DFT results

- AcPdAs (10-12) (P63/mmc, no. 194): r²SCAN E_surf 0.93 J m-2
- Cu3Sb4S8 (10-2) (Pm, no. 6): GGA-PBE E_surf 0.22 J m-2